Computed values

## a free-standing (112) film of 8 cation layers cut from tetragonal (P42/nmc) HfO2, indexed on a 3.6 × 3.6 × 5.2 Å cell, with 3 H2O taken up on each face per 36 Å² cell
one-shot HSE06 on r2SCAN+rVV10 orbitals and geometries results
remark: not checked against measurements
parent bulk phase energy with the monoclinic (P21/c) bulk set to zero: 155.5 meV per cation

## isolated slab with 8 metal-atom layers built from bulk ferroelectric Pca21 ZrO2 in the (011) orientation, polarization along c, HCl adsorbed on both sides, 3 per side per 38 Å² surface cell
PBEsol on r2SCAN+rVV10 geometries results
remark: not checked against measurements
parent bulk phase energy with the monoclinic (P21/c) bulk set to zero: 52.3 meV per cation

## isolated slab with 7 metal-atom layers built from bulk ferroelectric Pca21 Hf0.5Zr0.5O2 in the (001) orientation, adsorbate-free, polar axis c, Hf and Zr ordered in alternate layers, +/− faces defined by the as-cleaved polarization
one-shot HSE06 on r2SCAN+rVV10 orbitals and geometries results
remark: not checked against measurements
parent bulk phase energy with the monoclinic (P21/c) bulk set to zero: 66.7 meV per cation